antifluorite Na2O by mBJ → electron effective mass m* 0.55 m_e